DFT results

Within r2SCAN+rVV10 with HSE06 band edges, V(110) on YTaO4(010) (M′-fergusonite structure) is found to have a Schottky barrier to the conduction band of 1.33 eV. Within r2SCAN+rVV10 with HSE06 band edges, Bi(0001) [R-3m] deposited on WS2(0001) [P6_3/mmc] (remark: this method failed a lab check: a barrier's change between two metals on one substrate) is found to have a Schottky barrier to the conduction band of 0.24 eV and a Schottky barrier to the valence band of 1.27 eV. Ru(10-11) [P6_3/mmc] deposited on BAs(110) [F-43m] was studied in r2SCAN+rVV10 with HSE06 band edges (remark: this method failed a lab check: a barrier's change between two metals on one substrate), where its Schottky barrier to the conduction band equals 1.24 eV and its Schottky barrier to the valence band equals 0.51 eV. Within r2SCAN+rVV10 with HSE06 band edges, Co(10-10) [P6_3/mmc] deposited on YCuS2(100) [Pnma] (remark: this method failed a lab check: a barrier's change between two metals on one substrate) is found to have a Schottky barrier to the conduction band of 1.03 eV and a Schottky barrier to the valence band of 1.62 eV. Within r2SCAN with HSE06 band edges, Sc5Si3/Si(111), with interfacial Mg (remark: this method failed its lab check) is found to have a Schottky barrier to the conduction band of 0.21 eV and a Schottky barrier to the valence band of 0.91 eV. ScNiSi/InGaAs2(001) was studied in r2SCAN with HSE06 band edges (remark: this method failed its lab check), where its Schottky barrier to the conduction band equals -0.19 eV and its Schottky barrier to the valence band equals 0.71 eV. Within r2SCAN+rVV10 with HSE06 band edges, V3Sn(100) [Pm-3n] deposited on CuBS2(101) [I-42d] (remark: this method failed a lab check: a barrier's change between two metals on one substrate) is found to have a Schottky barrier to the conduction band of 1.16 eV and a Schottky barrier to the valence band of 1.58 eV. Within r2SCAN+rVV10 with HSE06 band edges, TiSe2/monolayer PdS2 (remark: this method failed a lab check: a barrier's change between two contacts, against spectra) is found to have a Schottky barrier to the conduction band of 1.298 eV and a Schottky barrier to the valence band of 0.939 eV. Ta3Sn/BeTe(001) was studied in r2SCAN with HSE06 band edges (remark: this method failed its lab check), where its Schottky barrier to the conduction band equals 1.88 eV and its Schottky barrier to the valence band equals 0.53 eV. VN(100) [Fm-3m] deposited on NdOBr(001) [P4/nmm] was studied in r2SCAN+rVV10 with HSE06 band edges (remark: this method failed a lab check: a barrier's change between two metals on one substrate; 4f levels left out), where its Schottky barrier to the conduction band equals 1.29 eV and its Schottky barrier to the valence band equals 4.20 eV. B2O3 on Ge was studied in r2SCAN with hybrid band edges (remark: a learned potential made the glass; this method failed its lab check), where its ΔEc (B2O3 relative to Ge) equals 5.147 eV and its ΔEv (hole barrier) equals 4.619 eV. RuAl(110) on an YOF(0001) substrate was studied in r2SCAN+rVV10 with HSE06 band edges, where its Schottky barrier to the conduction band equals 3.07 eV. Within r2SCAN with HSE06 band edges, C49-TiSi2/Si(110) (remark: this method failed its lab check) is found to have a Schottky barrier to the conduction band of 0.43 eV and a Schottky barrier to the valence band of 0.69 eV. Os(0001) on CaWO4(001) (scheelite structure) was studied in r2SCAN+rVV10 with HSE06 band edges, where its Schottky barrier to the conduction band equals 1.49 eV. Ta0.8Si0.2O2.06N0.23 on Si3Ge was studied in r2SCAN with hybrid band edges (remark: a learned potential made the glass; this method failed its lab check), where its ΔEc (Ta0.8Si0.2O2.06N0.23 relative to Si3Ge) equals 0.597 eV and its ΔEv (hole barrier) equals 3.68 eV. Pnma HfSi(001) on Pnma GeSe(100) was studied in r2SCAN+rVV10 with HSE06 band edges (remark: this method failed a lab check: a barrier's change between two metals on one substrate), where its Schottky barrier to the conduction band equals 0.17 eV and its Schottky barrier to the valence band equals 1.16 eV. Within r2SCAN with HSE06 band edges, Ta2Si/Si(001), with interfacial Al (remark: this method failed its lab check) is found to have a Schottky barrier to the conduction band of 0.42 eV and a Schottky barrier to the valence band of 0.70 eV. Na on H-terminated diamond(110) was studied in r2SCAN with HSE06 band edges (remark: this method failed its lab check), where its Schottky barrier to the conduction band equals 4.39 eV and its Schottky barrier to the valence band equals 0.90 eV. MgAg/F-terminated diamond(001) was studied in r2SCAN with HSE06 band edges (remark: this method failed its lab check), where its Schottky barrier to the conduction band equals 0.46 eV and its Schottky barrier to the valence band equals 4.84 eV. PtCoO2(01-12) [R-3m] deposited on BaTiO3(010) [Amm2] was studied in r2SCAN+rVV10 with HSE06 band edges (remark: this method failed a lab check: a barrier's change between two metals on one substrate), where its Schottky barrier to the conduction band equals 0.44 eV and its Schottky barrier to the valence band equals 3.07 eV. I4/mmm TiGa3(112) on R-3 ZnPdF6(01-12) was studied in r2SCAN+rVV10 with HSE06 band edges (remark: this method failed a lab check: a barrier's change between two metals on one substrate), where its Schottky barrier to the conduction band equals 0.56 eV and its Schottky barrier to the valence band equals 3.34 eV. I41/amd Sn(110) on P3121 Te(10-10) was studied in r2SCAN+rVV10 with HSE06 band edges (remark: this method failed a lab check: a barrier's change between two metals on one substrate), where its Schottky barrier to the conduction band equals 0.31 eV and its Schottky barrier to the valence band equals 0.10 eV. monolayer ZrS2 on MoSi2(110) was studied in r2SCAN+rVV10 with HSE06 band edges (remark: this method failed a lab check: a barrier's change between two contacts, against spectra), where its Schottky barrier to the conduction band equals 0.351 eV and its Schottky barrier to the valence band equals 1.635 eV. Within r2SCAN+rVV10 with HSE06 band edges, monolayer MoSSe (Se side down) on Rh(110) (remark: this method failed a lab check: a barrier's change between two contacts, against spectra) is found to have a Schottky barrier to the conduction band of 0.991 eV and a Schottky barrier to the valence band of 0.956 eV. Within r2SCAN with HSE06 band edges, Y2In/AlGaN2(000-1) (remark: this method failed its lab check) is found to have a Schottky barrier to the conduction band of 2.48 eV and a Schottky barrier to the valence band of 1.70 eV. Within r2SCAN with HSE06 band edges, Zr6FeAl2/BeTe(110) (remark: this method failed its lab check) is found to have a Schottky barrier to the conduction band of 1.42 eV and a Schottky barrier to the valence band of 0.99 eV. Within r2SCAN with HSE06 band edges, YCo3/ZnO(000-1) (remark: this method failed its lab check) is found to have a Schottky barrier to the conduction band of -0.04 eV and a Schottky barrier to the valence band of 2.53 eV. Within r2SCAN+rVV10 with HSE06 band edges, NiSi2(110)/monolayer MoSe2 (remark: this method failed a lab check: a barrier's change between two contacts, against spectra) is found to have a Schottky barrier to the conduction band of 0.98 eV and a Schottky barrier to the valence band of 0.825 eV. Ag(001) on an AlF3(10−10) substrate was studied in r2SCAN+rVV10 with HSE06 band edges, where its Schottky barrier to the conduction band equals 2.03 eV. Ti2AlC/4H-SiC(000-1) was studied in r2SCAN with HSE06 band edges (remark: this method failed its lab check), where its Schottky barrier to the conduction band equals 0.64 eV and its Schottky barrier to the valence band equals 2.49 eV. Within r2SCAN with HSE06 band edges, Zr3Ir/6H-SiC(000-1) (remark: this method failed its lab check) is found to have a Schottky barrier to the conduction band of 1.27 eV and a Schottky barrier to the valence band of 1.64 eV. Os(0001) [P6_3/mmc] deposited on ScAlO3(100) [Pnma] was studied in r2SCAN+rVV10 with HSE06 band edges (remark: this method failed a lab check: a barrier's change between two metals on one substrate), where its Schottky barrier to the conduction band equals 2.63 eV and its Schottky barrier to the valence band equals 3.90 eV.